{"formula": "bare (111)-oriented aluminum surface", "case": "Cl atom (bonded to Al of the surface; one of 2 alike) of reacted Cl2 (split into 2 × Cl (on Al)), θ = 0.91 nm⁻²", "xc": "r2SCAN on r2SCAN+rVV10 geometries", "remark": "other products may be lower", "net Bader charge of the chlorine atom in the ground state [e]": -0.82, "Q_Bader of Cl (final state, incl. core-hole charge) [e]": -0.10, "change in adsorbate Bader electron population from the ground state to the core-hole state (overestimates electron transfer)": 0.30}
{"formula": "hydroxylated hexagonal La2O3(0001), with 10.0 OH per nm²", "case": "Cl atom (in Cl5Si2; bonded to Si; accepting an H bond from O; one of 4 alike) of the adsorbed product of the step O-H* + Si2Cl6 → O-Si(SiCl3)Cl2* + HCl (SiCl3 = trichlorosilyl), coverage 0.83 per nm²", "xc": "r2SCAN on r2SCAN+rVV10 geometries", "remark": "one of several forms of this termination; the surface is metastable, as it has a lower form; the product may have lower forms", "net Bader charge of the chlorine atom in the ground state [e]": -0.76, "spread of initial-state Cl 2p3/2 binding-energy shifts over like sites (maximum minus minimum) [eV]": 0.37}
{"formula": "monoclinic HfO2 with a fluorinated (001) face carrying bridging fluorine at an areal density of 7.6 nm⁻²", "case": "Cl atom (bonded to Hf of the surface) of reacted HCl (split into Cl (on Hf) and H (on O)), θ = 0.95 nm⁻²", "xc": "r2SCAN on r2SCAN+rVV10 geometries", "remark": "one of several forms of this termination; the surface is metastable, as it has a lower form; other products may be lower", "net Bader charge of the chlorine atom in the ground state [e]": -0.66, "Q_Bader of Cl (final state, incl. core-hole charge) [e]": 0.08, "change in adsorbate Bader electron population from the ground state to the core-hole state (overestimates electron transfer)": 0.26}
{"formula": "bare (-111) surface of monoclinic ZrO2", "case": "Cl atom (bonded to Cl) of intact adsorbed Cl2, θ = 0.75 nm⁻²", "xc": "r2SCAN on r2SCAN+rVV10 geometries", "remark": "at best metastable, as a reacted form is lower", "net Bader charge of the chlorine atom in the ground state [e]": -0.09}
{"formula": "bare Co(0001)", "case": "Cl atom (bonded to 3 Co of the surface; one of 4 alike) of reacted SnCl4 (split into Sn (on Co) and 4 × Cl (on Co)), coverage 1.19 per nm²", "xc": "r2SCAN on r2SCAN+rVV10 geometries", "remark": "other products may be lower", "net Bader charge of the chlorine atom in the ground state [e]": -0.54, "Q_Bader of Cl (final state, incl. core-hole charge) [e]": -0.04, "change in adsorbate Bader electron population from the ground state to the core-hole state (overestimates electron transfer)": 0.61, "spread of initial-state Cl 2p3/2 binding-energy shifts over like sites (maximum minus minimum) [eV]": 0.12}
{"formula": "bare GaAs(110)", "case": "Cl atom (bonded to Ga of the surface) of reacted SiHCl3 (split into Cl2HSi (on As) and Cl (on Ga)), coverage 0.74 per nm²", "xc": "r2SCAN on r2SCAN+rVV10 geometries", "remark": "other products may be lower", "net Bader charge of the chlorine atom in the ground state [e]": -0.61, "Q_Bader of Cl (final state, incl. core-hole charge) [e]": 0.06, "change in adsorbate Bader electron population from the ground state to the core-hole state (overestimates electron transfer)": 0.24}
{"formula": "clean wurtzite ZnO(10-10)", "case": "Cl atom (bonded to 2 Zn of the surface) of reacted SiMe3Cl (split into C3H9Si (on O) and Cl (on Zn)), θ = 0.75 nm⁻²", "xc": "r2SCAN on r2SCAN+rVV10 geometries", "remark": "other products may be lower", "net Bader charge of the chlorine atom in the ground state [e]": -0.62, "Q_Bader of Cl (final state, incl. core-hole charge) [e]": 0.05, "change in adsorbate Bader electron population from the ground state to the core-hole state (overestimates electron transfer)": 0.29}
{"formula": "bare (0001)-oriented ruthenium surface", "case": "Cl atom (bonded to P, and to Ru of the surface; one of 2 alike) of intact adsorbed PCl3, θ = 0.99 nm⁻²", "xc": "r2SCAN on r2SCAN+rVV10 geometries", "remark": "at best metastable, as a reacted form is lower", "net Bader charge of the chlorine atom in the ground state [e]": -0.45, "Q_Bader of Cl (final state, incl. core-hole charge) [e]": 0.00, "change in adsorbate Bader electron population from the ground state to the core-hole state (overestimates electron transfer)": 0.77}